We ran RPBE//r²SCAN+rVV10 on aniline adsorbed on bare tetragonal W2N(001), of the β-Mo2N type (1.46 nm² cell) (remark: not checked against measurements; its electronic state is in doubt; the slab has a lower form) and found that its molecular adsorption energy (negative if bound) is -1.28 eV.